The reaction [C4H9S]* + ZrCp(NMe2)3 → NMe2* + [C4H9S]Zr(C5H5)(NMe2)2 (ZrCp(NMe2)3 = (cyclopentadienyl)tris(dimethylamido)zirconium) at a full inhibitor layer of butanethiol (bound by BuSH + OH* → C4H9S* + H2O; 3.3 per nm²), less one molecule per cell, on amorphous HfO2 with 6.7 OH per nm² (1.19 nm² cell) was studied in HSE06-D3(BJ)//r2SCAN+rVV10 (remark: not checked against measurements; one patch of a glass that a learned potential made), where its ΔEr for non-interacting reactants going to non-interacting products equals 1.39 eV.